- Co3Sn2 (P4/mmm): r²SCAN formation energy 0.23 eV per atom [experiment: Co3Sn2 (NiAs type, P63/mmc): formation enthalpy = -56.4 kJ/mol (298 K)]